Computed values

crystal	symmetry	system	method	remark	result
N on O's site in amorphous Ga2O3	-	at an O site originally bonded to Ga at 1.83 Å, Ga at 1.93 Å, Ga at 1.95 Å	r2SCAN	a learned potential made the glass; not checked against measurements, and a related check on crystals missed; one site in one model	(+1/-1) transition level above the valence band 1.11 eV
baddeleyite (O₂Zr)	-	Cd substitutional on Zr (CdZr), minimum-energy configuration at every charge state	DD-r2SCAN	not checked against measurements	(0/-2) transition level above the valence band 1.65 eV; dε(0/-2)/dP, referenced to the VBM 4 meV/GPa; ∂(E_CBM − ε(0/-2))/∂P -2 meV/GPa
bixbyite Dy₂O₃	-	As substitutional on O (AsO)	G0W0 from r2SCAN + r2SCAN relaxation energies	the host's gap may be too narrow; not converged with the cell's size; not checked against measurements; 4f levels left out	(+1/-1) transition level above the valence band 3.63 eV
Pt vacancy in freestanding monolayer 1T-PtS₂	-	-	r2SCAN+rVV10	such values missed their lab check	(0/-1) acceptor level above the valence band 1.82 eV; (0/-1) acceptor level below the conduction band 0.25 eV; (0/-1) charge transition level relative to the vacuum level -4.86 eV
GaN	-	Pt substitutional on Ga (PtGa), net spin moment: 2 μB for charge +1, 3 μB for charge 0	DD-r2SCAN	-	(+1/0) donor level above the valence band 1.14 eV; (+1/0) donor level below the conduction band 2.55 eV
tetragonal BaTiO3	P4mm	Si on Ti's site	r2SCAN with HSE06 band edges + a polaron self-interaction correction	the perfect host is probably unstable at 0 K; a charge may not be stable; the host's gap is unsure; the carriers probably lie mostly on the host's atoms	(+1/0) donor level above the valence band 0.86 eV; (+1/0) donor level below the conduction band 2.45 eV
Te substitutional at the S site of freestanding single-layer 1T-HfS₂	-	-	HSE06	depends on the cell's size; one charge is never the lowest in HSE06 (negative U); such values missed their lab check	(+1/0) donor level above the valence band 0.16 eV; (+1/0) donor level below the conduction band 2.02 eV; (+1/0) charge transition level relative to the vacuum level -6.89 eV
zinc-blende CdS	F-43m	W on Cd's site	HSE06	spin-orbit coupling matters here, and is left out; less sure for a partly filled d or f shell	(+2/+1) double donor level above the valence band 1.79 eV; (+2/+1) double donor level below the conduction band 0.32 eV
cross-layer V_S–Cl_S complex in freestanding single-layer 2H-MoS₂	-	-	rev-vdW-DF2	such values missed their lab check	(+1/0) donor level above the valence band 0.63 eV; (+1/0) donor level below the conduction band 1.09 eV; (+1/0) charge transition level relative to the vacuum level -5.53 eV; (0/-1) acceptor level above the valence band 1.67 eV; (0/-1) acceptor level below the conduction band 0.06 eV; (0/-1) charge transition level relative to the vacuum level -4.49 eV
HfZrO4	P-1	Si on Zr's site, an ordered alloy	r2SCAN with HSE06 band edges	the host's gap may be too narrow; the carriers probably lie mostly on the host's atoms	(0/-1) acceptor level above the valence band 4.52 eV; (0/-1) acceptor level below the conduction band 0.86 eV
ceria (CeO₂)	Fm3̄m	interstitial H atom (Hᵢ)	HSE06	r2SCAN misplaces the host's 4f levels; the host's gap may be too narrow; not checked against measurements	(+1/0) donor level above the valence band 2.92 eV; (+1/0) donor level below the conduction band 0.71 eV
GaInO₄Zn	P2/m	complex formed by an Al substitutional on Zn and a Li substitutional on Zn (AlZn–LiZn), cation-ordered structure, lowest-energy configuration for each charge state	DD-r2SCAN	not checked against measurements	(+1/0) donor level above the valence band 0.85 eV; dε(+1/0)/dP, referenced to the VBM -26 meV/GPa; ∂(E_CBM − ε(+1/0))/∂P 49 meV/GPa
low quartz (O₂Si)	-	Os substitutional on Si (OsSi), minimum-energy configuration at every charge state	DD-r2SCAN	the spin is unsure; not checked against measurements	(0/-1) acceptor level above the valence band 5.93 eV; dε(0/-1)/dP, referenced to the VBM 48 meV/GPa; ∂(E_CBM − ε(0/-1))/∂P 81 meV/GPa
hexagonal La₂O₃	-	Rh substitutional on La (RhLa)	HSE06	less sure for a partly filled d or f shell; r2SCAN misplaces the host's 4f levels; a charge may not be stable; an unsure finite-size correction; the carriers may be the host's own; the host's gap may be too narrow	(+6/+5) transition level above the valence band 0.29 eV; (+6/+5) transition level below the conduction band 4.99 eV
B₄C	Cm	interstitial As atom (Asᵢ)	G0W0 from r2SCAN + r2SCAN relaxation energies	a lower state may be missing; the host's gap may be too narrow; not converged with the cell's size; not checked against measurements	(-1/-3) transition level above the valence band 3.57 eV
beta-N₄Si₃	-	Sb substitutional on Si (SbSi), net spin moment: 0 μB for charge -1, 1 μB for charge -2	r2SCAN	it has rearranged away from the named sites; this method missed its lab check	(-1/-2) double acceptor level above the valence band 4.35 eV; (-1/-2) double acceptor level below the conduction band 0.64 eV